DFT results

| Formula | Symmetry | System | Theory | Remark | Result |
|---|---|---|---|---|---|
| vanadium ruthenium silicide (VRu3Si2) | No. 123 | - | DFT-LDA | - | density of states within about 0.4 eV of the Fermi level 0.544 states/eV per atom; spin polarisation near the Fermi level 4.21 %; largest spin moment on one atom 0.281 μB |
| Sc4SnC2Se | P-6m2 | neutral C vacancy, 32-atom cell | OFR2 | - | density of states within about 0.4 eV of the Fermi level 0.354 states/eV per atom |
| La-Rh-Ga compound LaRhGa | No. 129 | Zn at the Ga position, 1 out of 8 | HISS | - | density of states within about 0.4 eV of the Fermi level 0.548 states/eV per atom |
| Ag2V3S6Te | P-62m | - | hybrid DFT (HSE06) | - | density of states within about 0.4 eV of the Fermi level 0.328 states/eV per atom |
| lanthanum ruthenium telluride (La3RuTe) | No. 12 | Br at the Te position, 1 out of 6 | DFT (r2SCAN) | doubtful: the cells may differ in a second way, such as a distortion that only some of them made, so their differences needn't come from the stated change | density of states within about 0.4 eV of the Fermi level 0.692 states/eV per atom |
| Y-Ir-Pd-Ga compound Y2IrPd3Ga4 | No. 115 | - | r2SCAN+SOC | - | density of states within about 0.4 eV of the Fermi level 0.517 states/eV per atom |
| PtPd2Te3Se3 | No. 156 | - | DFT (r2SCAN) | - | density of states within about 0.4 eV of the Fermi level 0.391 states/eV per atom |
| Sr-Cd-Zn compound SrCd6Zn4 | No. 187 | - | vdW-DF-C09 | - | density of states within about 0.4 eV of the Fermi level 0.263 states/eV per atom |
| Ti2Nb2Mo2CoCu | No. 115 | - | AM05 | - | density of states within about 0.4 eV of the Fermi level 0.887 states/eV per atom; spin polarisation near the Fermi level 0.56 %; largest spin moment on one atom 0.226 μB |
| Sc-Ni-Cu compound Sc4NiCu3 | No. 123 | - | DFT (r2SCAN) | - | density of states within about 0.4 eV of the Fermi level 0.704 states/eV per atom |
| LaTiGe3 | P63/mmc | neutral La vacancy, 30-atom cell | DFT (r2SCAN) | - | density of states within about 0.4 eV of the Fermi level 0.358 states/eV per atom |
| Ca-Zn-Sn compound CaZnSn | No. 186 | In at the Sn position, 1 out of 8 | hybrid DFT (HSE06) | - | density of states within about 0.4 eV of the Fermi level 0.131 states/eV per atom |
| zirconium copper silver silicide (Zr2Cu3AgSi4) | No. 21 | - | DFT (r2SCAN) | - | density of states within about 0.4 eV of the Fermi level 0.251 states/eV per atom; energy of mixing from ZrCu2Si2 and ZrAg2Si2 in the I4/mmm structure 24.59 meV/atom |
| gamma-VH2 | Fm-3m | - | AM05 | - | density of states within about 0.4 eV of the Fermi level 0.507 states/eV per atom |
| Ba-Ni-Al compound BaNi2Al9 | No. 191 | Zn at the Ni position, 1 out of 4 | rev-vdW-DF2 | - | density of states within about 0.4 eV of the Fermi level 0.412 states/eV per atom |
| perovskite Ti3AlC | - | Si at the C position, 1 out of 8 | DFT-LDA | - | density of states within about 0.4 eV of the Fermi level 0.752 states/eV per atom |
| magnesium vanadium iron oxide (Mg6VFeO8) | No. 123 | neutral vanadium on the Mg site (site 1 of 3), supercell of 32 atoms | v2-sregTM | doubtful: the run may have ended in a false, metastable or unconverged electronic or spin state | density of states within about 0.4 eV of the Fermi level 0.296 states/eV per atom; spin polarisation near the Fermi level 2.21 %; net spin moment of the cell 14.66 μB; largest spin moment on one atom 3.346 μB |
| Ba4Ga2O | P21/m | Si substituting for Ga (7-fold site), 1 in 8 | hybrid DFT (HSE06) | - | density of states within about 0.4 eV of the Fermi level 0.596 states/eV per atom |
| chromium carbide (Cr23C6) | No. 225 | Ga at the Cr position (4-fold site), 1 out of 23 | DFT (PBEsol) | - | density of states within about 0.4 eV of the Fermi level 0.885 states/eV per atom |
| CaCo2SiGe | No. 107 | Sn at the Si position, 1 out of 5 | DFT (PBEsol) | - | density of states within about 0.4 eV of the Fermi level 0.558 states/eV per atom |
| La2AuZn4Al3 | P-4m2 | neutral Au-on-Zn antisite (site 1 of 3), 30-atom cell | HSEsol | - | density of states within about 0.4 eV of the Fermi level 0.422 states/eV per atom |
| Sr2Ru2As2N | C2/m | - | DFT-LDA | - | density of states within about 0.4 eV of the Fermi level 0.506 states/eV per atom |
| Ca-Sc-Sn compound CaScSn6 | No. 123 | Hf at the Sc position, 1 out of 4 | hybrid DFT (HSE06) | - | density of states within about 0.4 eV of the Fermi level 0.399 states/eV per atom |
| calcium palladium phosphide (CaPd2P2) | No. 10 | - | r2SCAN+D3(BJ) | - | density of states within about 0.4 eV of the Fermi level 0.341 states/eV per atom |